Simulation summary

| Compound | Case | Method | Remark | Result |
|---|---|---|---|---|
| F_O in a-InGaZnO4 | O site, original bond lengths 1.89 Å (Ga), 2.02 Å (Zn), 2.18 Å (In) | HSE | a learned potential made the glass; not checked against measurements; one site in one model | Fermi level, counted upwards from the conduction band minimum, at which the ion takes two electrons and parts into a neutral O vacancy and a distant ion (charge +1) 0.81 eV |
| α-cristobalite SiO2(101) with 4.9 single silanols per nm² | reaction O-H* + Pd(acac)2 → O-Pd(acac)* + Hacac (first ligand exchange), 1.63 nm² cell | r²SCAN+rVV10 | - | ΔZPE‡ relative to the adsorbed pre-reaction complex -0.04 eV; zero-point energy of the transition state relative to that of the isolated reactants -0.03 eV; zero-point energy correction to the adsorption energy before reaction 0.01 eV; ΔE_ZPE of reaction, separated products minus separated reactants -0.01 eV |
| (110) surface of germanium with one F atop every top-layer Ge atom | etch step (*Ge)GeF3 + Br(g) → *Ge• + GeBrF3(g) (Br• breaking the last Ge-Ge back bond; once the site has reacted with 2 F2), in-plane supercell area: 1.36 nm2 | RPBE//r²SCAN+rVV10 | r2SCAN+rVV10 missed its lab check on barriers; other bonds change too; semilocal DFT tends to lower or remove radicals' barriers | Ea,rev (from the adsorbed products) 2.91 eV; overall activation energy with desorption included, taken as the largest climb from any state to a later one 0.44 eV |
| pristine (0001) facet of β-phase Si3N4 | etch step *NH2 + *NH → *N + NH3(g) (NH3 forming from NH2 and a neighbouring NH; once the site has reacted with 3 HBr), lateral cell size: 1.50 nm² | r²SCAN+rVV10 | not checked against measurements; the initial surface may have a lower form; the surface is metastable, as it has a lower form | reaction energy for infinitely separated products 1.73 eV; reaction energy to the adsorbed products, before desorption -0.37 eV |
| orthorhombic GeSe | tellurium at the selenium position | HSE | - | closest tellurium–germanium distance, charge state 0 2.71 Å; off-center distance of the Te dopant, charge state 0 0.11 Å |
| H diffusion along the coincidence interface of Ir(111) with TiN(001) | 16:11 coincidence cell, rotation angle 4.3°, TiN strained by 3.6% and 0.3% | RPBE | the same calculation in r2SCAN missed its lab check; an idealized interface | excess energy of H on a substitutional site over the most favorable H configuration there 0.73 eV; energy of H in the interstitial position above its ground-state configuration there 0.00 eV |
| diamond(100)-(2×1), with one H on each dimer atom | etch step (*C)2(*CH)CH + NF2(g) → (*C)2(*CH)C• + NHF2(g) (NF2• taking H), lateral cell size: 1.01 nm² | rev-vdW-DF2//r²SCAN+rVV10 | r2SCAN+rVV10 missed its lab check on barriers; semilocal DFT tends to lower or remove radicals' barriers; the product is barely a minimum | reverse barrier height measured from the adsorbed product state -0.02 eV |
| amorphous InGaZnO_x (In/Ga/Zn molar ratio 4/1/1) | In atom (with a share of the trapped electrons; neighbours O at 2.10, 2.12, 2.21 and 2.25 Å; H at 2.35 Å; nearest metal In at 2.99 Å; 1.93 Å from the defect) at an O vacancy with one H 2.5 Å away (charge -1; as H on metal; the missing O was bonded to 4 In; the metals nearest to the vacant site are In at 1.9 Å, In at 2.0 Å, In at 2.0 Å, In at 2.4 Å and In at 3.7 Å) | r²SCAN ΔSCF | not checked against measurements; a learned potential made the glass; the structure isn't a minimum in HSE06; it may ionize in a larger cell; metals trap two of the electrons, and in HSE06 such forms are almost never as stable as charge +1; includes a lasting rearrangement of the glass; without the cell's charged background, about 0.2 eV higher per unit of positive charge | In 3d binding energy relative to the average for indium in the defect-free film -0.07 eV |
| a 6-atom Ni cluster on hydroxylated monoclinic HfO2(-111), with 2.3 terminal OH and 2.3 bridging OH per nm² | lowest form found, unreacted with the surface | r²SCAN+rVV10 | this method missed its lab check | binding energy per atom relative to isolated adatoms (positive = bound) 0.50 eV; detachment energy of one atom to an isolated adatom 0.96 eV; ΔE per atom relative to bulk metal 1.59 eV; binding energy per atom relative to free atoms (positive = bound) 3.25 eV; energy to split into supported clusters of 4 and 2 atoms 1.51 eV |
| the reaction Co(acac)2* → Co(acac)* + acac* on Si-terminated CoSi2(111) precovered with 2.7 acac per nm² | 1.49 nm² cell, acac: acetylacetonate | RPBE//rev-vdW-DF2 | the barrier may be far too high, as the path may not begin at the reactant's lowest pose; the layer rearranges into a higher form than its reference, and a lower one may exist; the search may have missed a lower arrangement of the layer; it binds differently on the clean surface | ΔETS relative to the clean surface (gas-phase reference for both) 3.21 eV |
| isolated neutral Os–Ir diatomic system | lowest state found, V(r)/(Z_1Z_2e²/4πε_0r) | scalar-relativistic r²SCAN | not checked against measurements; lacks spin-orbit coupling, which matters here | screening function Φ(R = 1.1 Å) 0.00236; screening function Φ(R = 1.2 Å) 0.00154; screening function Φ(R = 1.3 Å) 0.000985; screening function Φ(R = 1.4 Å) 0.000605; screening function Φ(R = 1.5 Å) 0.000349; screening function Φ(R = 1.6 Å) 0.000178 |
| Al2O3 on 4H-SiC(0001) | O atom (bonded to 1 C at 1.44 Å and 1 Al at 1.75 Å with an angle of 138°; 2.4 Å from the defect's centre; 0.5 Å into the amorphous Al2O3 from the interface at the C face (000-1) of 4H-SiC) at an O vacancy (charge -1; spin moment 1 μB; 1.8 Å into the amorphous Al2O3 from the interface at the C face (000-1) of 4H-SiC) in a stack | PBEsol ΔSCF on HSE06 geometries | atoms' shifts narrowly missed their lab check; one small model of the interface | initial-state contribution to the O 1s core-level shift relative to the same atom without the defect -0.16 eV; final-state component of the O 1s CLS vs. the same atom in the defect-free cell -0.13 eV |